When triclinic Pt4Rb2Se3S3 (space group P1) is calculated with PET-OMat-S+D3(BJ) (machine-learned potential), the VRH shear modulus G is 16.00 GPa, the VRH Young's modulus is 41.28 GPa, the ω_max(Γ) of the simulation cell is 339.6 cm-1, the ΔH_mix relative to RbPt2Se3 (R-3m) and RbPt2S3 (R-3m) is 2.929 meV atom⁻¹, the Poisson's ratio (Hill) is 0.289 and the polycrystalline longitudinal elastic wave velocity vl is 2.745 km/s.

We ran PET-OMat-S (machine-learned potential) on tetragonal Pd3TiSr2As4 (space group P-4m2) and found that its VRH shear modulus G is 25.39 GPa, its VRH Young's modulus is 68.77 GPa, its elastic tensor component C11 is 105.6 GPa, its elastic tensor component C12 is 52.88 GPa, its elastic tensor component C13 is 71.50 GPa and its elastic tensor component C33 is 109.1 GPa.

We ran PET-OMAD-S (machine-learned potential) on orthorhombic Sr2Ba2LiB3N6 (space group Fmmm) and found that its VRH shear modulus G is 42.06 GPa, its VRH Young's modulus is 105.0 GPa, its ω_max(Γ) of the simulation cell is 1650 cm-1, its Poisson's ratio (Hill) is 0.249, its polycrystalline longitudinal elastic wave velocity vl is 5.357 km/s and its speed of sound (shear waves, polycrystal) is 3.099 km/s.

We ran PET-OMAD-S (machine-learned potential) on triclinic In2Ag13 (space group P-1) and found that its VRH shear modulus G is 33.25 GPa, its VRH Young's modulus is 90.19 GPa, its Poisson's ratio (Hill) is 0.356, its polycrystalline longitudinal elastic wave velocity vl is 3.769 km/s, its speed of sound (shear waves, polycrystal) is 1.780 km/s and its Debye temperature from elastic constants is 231.0 K.

We ran PET-OMat-S (machine-learned potential) on tetragonal Ga2PdPtLa (space group P4/nmm) and found that its VRH shear modulus G is 11.95 GPa, its VRH Young's modulus is 34.55 GPa, its elastic tensor component C11 is 140.4 GPa, its elastic tensor component C12 is 73.72 GPa, its elastic tensor component C13 is 96.89 GPa and its elastic tensor component C33 is 129.1 GPa.

We ran PET-MAD-S 1.6 (machine-learned potential) on Ag2Cu2Al (space group P3m1) and found that its VRH shear modulus G is 42.15 GPa, its VRH Young's modulus is 111.7 GPa, its elastic tensor component C11 is 168.7 GPa, its elastic tensor component C12 is 86.98 GPa, its elastic tensor component C13 is 66.67 GPa and its elastic tensor component C33 is 182.8 GPa.

We ran PET-MAD-S 1.6 (machine-learned potential) on monoclinic Ta2Hf2MoZr3C4N4 (space group C2/m) and found that its VRH shear modulus G is 142.3 GPa, its VRH Young's modulus is 354.4 GPa, its ω_max(Γ) of the simulation cell is 634.7 cm-1, its Poisson's ratio (Hill) is 0.245, its polycrystalline longitudinal elastic wave velocity vl is 6.327 km/s and its speed of sound (shear waves, polycrystal) is 3.675 km/s.

When Ti4SiC2As (space group P-6m2) is calculated with SevenNet-l3i5 (machine-learned potential), the VRH shear modulus G is 71.22 GPa, the VRH Young's modulus is 182.5 GPa, the elastic tensor component C11 is 225.2 GPa, the elastic tensor component C12 is 83.72 GPa, the elastic tensor component C13 is 101.5 GPa and the elastic tensor component C33 is 229.6 GPa.

When orthorhombic Bi5Pd2Zr4Sb (space group Fmm2) is calculated with PET-OMat-S (machine-learned potential), the VRH shear modulus G is 28.42 GPa, the VRH Young's modulus is 77.23 GPa, the ω_max(Γ) of the simulation cell is 169.2 cm-1, the ΔH_mix relative to Zr2PdSb3 (P-4m2) and Zr2PdBi3 (P-4m2) is 7.834 meV atom⁻¹, the Poisson's ratio (Hill) is 0.359 and the polycrystalline longitudinal elastic wave velocity vl is 3.605 km/s.

When monoclinic Ga8Te5SeS2 (space group Pm) is calculated with PET-OMAD-S+D3(BJ) (machine-learned potential), the VRH shear modulus G is 19.48 GPa, the VRH Young's modulus is 49.17 GPa, the ω_max(Γ) of the simulation cell is 312.4 cm-1, the ΔH_mix relative to Ga8Te5Se3 (Pm) and Ga8Te5S3 (Pm) is 1.741 meV atom⁻¹ and the Poisson's ratio (Hill) is 0.262.

We ran MACE-MPA-0 (machine-learned potential) on AsNO (space group Cc) and found that its VRH shear modulus G is 18.66 GPa, its VRH Young's modulus is 45.28 GPa, its Poisson's ratio (Hill) is 0.213, its polycrystalline longitudinal elastic wave velocity vl is 3.770 km/s, its speed of sound (shear waves, polycrystal) is 2.276 km/s and its Debye temperature from elastic constants is 296.5 K.

When rhombohedral Y2SiSe (space group R-3m) is calculated with PET-OMat-S (machine-learned potential), the VRH shear modulus G is 39.85 GPa, the VRH Young's modulus is 99.11 GPa, the elastic tensor component C11 is 108.2 GPa, the elastic tensor component C12 is 37.45 GPa, the elastic tensor component C13 is 43.99 GPa and the elastic tensor component C33 is 113.4 GPa.

When monoclinic Sc4Te4Se (space group C2/m) is calculated with MACE-MPA-0 (machine-learned potential), the VRH shear modulus G is 32.24 GPa, the VRH Young's modulus is 78.16 GPa, the Poisson's ratio (Hill) is 0.212, the polycrystalline longitudinal elastic wave velocity vl is 4.061 km/s, the speed of sound (shear waves, polycrystal) is 2.455 km/s and the Debye temperature from elastic constants is 270.9 K.

When monoclinic Pb5S2SeTe2 (space group C2/m) is calculated with PET-OMAD-S (machine-learned potential), the VRH shear modulus G is 23.35 GPa, the VRH Young's modulus is 59.97 GPa, the Poisson's ratio (Hill) is 0.284, the polycrystalline longitudinal elastic wave velocity vl is 3.081 km/s, the speed of sound (shear waves, polycrystal) is 1.692 km/s and the Debye temperature from elastic constants is 182.4 K.

We ran MACE-MPA-0 (machine-learned potential) on Ca6SeTe5 (space group C2/m) and found that its VRH shear modulus G is 25.81 GPa, its VRH Young's modulus is 62.71 GPa, its Poisson's ratio (Hill) is 0.215, its polycrystalline longitudinal elastic wave velocity vl is 4.125 km/s, its speed of sound (shear waves, polycrystal) is 2.485 km/s and its Debye temperature from elastic constants is 258.5 K.

We ran MACE-MPA-0+D3(BJ) (machine-learned potential) on monoclinic HgTi2Cl4 (space group C2/m) and found that its VRH shear modulus G is 9.79 GPa, its VRH Young's modulus is 24.12 GPa and its Poisson's ratio (Hill) is 0.232.

We ran PET-OMat-S+D3(BJ) (machine-learned potential) on Rb2KRhCl6 (space group P-3m1) and found that its VRH shear modulus G is 6.57 GPa, its VRH Young's modulus is 16.24 GPa, its elastic tensor component C11 is 23.09 GPa, its elastic tensor component C12 is 6.59 GPa, its elastic tensor component C13 is 2.45 GPa and its elastic tensor component C33 is 22.99 GPa.

When orthorhombic ZnCd3STeSe2 (space group Amm2) is calculated with BEEF-vdW, the VRH shear modulus G is 14.02 GPa, the VRH Young's modulus is 37.74 GPa, the ω_max(Γ) of the simulation cell is 225.6 cm-1, the ΔH_mix relative to Cd3ZnSTe3 (Amm2) and Cd3ZnSSe3 (Amm2) is 23.08 meV atom⁻¹, the Poisson's ratio (Hill) is 0.346 and the polycrystalline longitudinal elastic wave velocity vl is 3.422 km/s.

We ran PET-OMat-S (machine-learned potential) on orthorhombic Al3Au2NiZrSc2 (space group Amm2) and found that its VRH shear modulus G is 38.38 GPa, its VRH Young's modulus is 103.0 GPa, its Poisson's ratio (Hill) is 0.343, its polycrystalline longitudinal elastic wave velocity vl is 4.651 km/s, its speed of sound (shear waves, polycrystal) is 2.276 km/s and its Debye temperature from elastic constants is 291.5 K.

We ran SevenNet-0 (machine-learned potential) on orthorhombic Sn5Sr3 (space group Cmcm) and found that its VRH shear modulus G is 7.50 GPa, its VRH Young's modulus is 20.59 GPa, its Poisson's ratio (Hill) is 0.372, its polycrystalline longitudinal elastic wave velocity vl is 2.588 km/s, its speed of sound (shear waves, polycrystal) is 1.167 km/s and its Debye temperature from elastic constants is 123.1 K.

We ran PET-MAD-S 1.6 (machine-learned potential) on NbZrTi2As2 (space group Cmcm) and found that its VRH shear modulus G is 61.47 GPa, its VRH Young's modulus is 159.3 GPa, its ω_max(Γ) of the simulation cell is 349.7 cm-1, its Poisson's ratio (Hill) is 0.296, its polycrystalline longitudinal elastic wave velocity vl is 5.510 km/s and its speed of sound (shear waves, polycrystal) is 2.966 km/s.

We ran PBEsol on monoclinic Au2Rb5KBr4 (space group C2/m) and found that its VRH shear modulus G is 6.38 GPa, its VRH Young's modulus is 16.47 GPa, its ω_max(Γ) of the simulation cell is 105.1 cm-1, its ΔH_mix relative to Rb3AuBr2 (Immm) and K3AuBr2 (Immm) is 1.638 meV atom⁻¹, its Poisson's ratio (Hill) is 0.290 and its polycrystalline longitudinal elastic wave velocity vl is 2.285 km/s.

We ran PET-OMAD-S (machine-learned potential) on monoclinic Al2In3P4As (space group C2) and found that its VRH shear modulus G is 32.58 GPa, its VRH Young's modulus is 84.40 GPa, its Poisson's ratio (Hill) is 0.295, its empirically estimated Vickers hardness is 4.920 GPa, its polycrystalline longitudinal elastic wave velocity vl is 5.181 km/s and its speed of sound (shear waves, polycrystal) is 2.792 km/s.

We ran MACE-MPA-0+D3(BJ) (machine-learned potential) on monoclinic Al2GaInS4Se2 (space group Cm) and found that its VRH shear modulus G is 17.56 GPa, its VRH Young's modulus is 44.18 GPa, its ω_max(Γ) of the simulation cell is 466.1 cm-1, its ΔH_mix relative to InAlS2Se (Cmc21) and GaAlS2Se (Cmc21) is 5.513 meV atom⁻¹ and its Poisson's ratio (Hill) is 0.258.

We ran MACE-MPA-0 (machine-learned potential) on monoclinic Zn5AuNi6 (space group P2/m) and found that its VRH shear modulus G is 50.70 GPa, its VRH Young's modulus is 136.5 GPa, its Poisson's ratio (Hill) is 0.346, its polycrystalline longitudinal elastic wave velocity vl is 4.719 km/s, its speed of sound (shear waves, polycrystal) is 2.288 km/s and its Debye temperature from elastic constants is 329.7 K.

When Pd2AuCu4 (space group Cmcm) is calculated with EAM (force field) (remark: doubtful: it relaxed to a cell whose proportions differ from the given one's by over 8%), the VRH shear modulus G is 35.46 GPa, the VRH Young's modulus is 98.20 GPa, the ω_max(Γ) of the simulation cell is 235.2 cm-1, the ΔH_mix relative to Au3Cu4 (I4/mmm) and Pd3Cu4 (I4/mmm) is 0.088 meV atom⁻¹, the Poisson's ratio (Hill) is 0.385 and the polycrystalline longitudinal elastic wave velocity vl is 4.044 km/s.

When CaCuIn (space group P-62m) is calculated with PET-OMat-S (machine-learned potential), the VRH shear modulus G is 23.76 GPa, the VRH Young's modulus is 61.37 GPa, the elastic tensor component C11 is 81.12 GPa, the elastic tensor component C12 is 27.10 GPa, the elastic tensor component C13 is 41.86 GPa and the elastic tensor component C33 is 58.41 GPa.

When orthorhombic In2Al2IrBa (space group Pmc2_1) is calculated with PET-OMat-S (machine-learned potential), the VRH shear modulus G is 28.91 GPa, the VRH Young's modulus is 73.62 GPa, the ω_max(Γ) of the simulation cell is 289.3 cm-1, the ΔH_mix relative to BaIrIn4 (Pmma) and BaIrAl4 (Pmma) is 78.59 meV atom⁻¹, the Poisson's ratio (Hill) is 0.273 and the polycrystalline longitudinal elastic wave velocity vl is 3.619 km/s.

We ran rVV10 on monoclinic MoV2Se6 (space group C2/m) and found that its VRH shear modulus G is 18.87 GPa, its VRH Young's modulus is 49.65 GPa and its Poisson's ratio (Hill) is 0.316.

We ran PBEsol on tetragonal Mg2OS (space group I-42d) and found that its VRH shear modulus G is 25.43 GPa, its VRH Young's modulus is 69.18 GPa, its elastic tensor component C11 is 116.9 GPa, its elastic tensor component C12 is 72.33 GPa, its elastic tensor component C13 is 77.39 GPa and its elastic tensor component C33 is 79.78 GPa.

We ran r²SCAN on rhombohedral Mn2SrBaF12 (space group R-3m) and found that its VRH shear modulus G is 28.00 GPa, its VRH Young's modulus is 73.09 GPa, its elastic tensor component C11 is 97.59 GPa, its elastic tensor component C12 is 47.21 GPa, its elastic tensor component C13 is 34.46 GPa and its elastic tensor component C33 is 138.0 GPa.

When rhombohedral NbFrF6 (space group R-3) is calculated with PET-MAD-S 1.6 (machine-learned potential), the VRH shear modulus G is 8.09 GPa, the VRH Young's modulus is 20.84 GPa, the elastic tensor component C11 is 32.48 GPa, the elastic tensor component C12 is 15.42 GPa, the elastic tensor component C13 is 7.14 GPa and the elastic tensor component C33 is 26.08 GPa.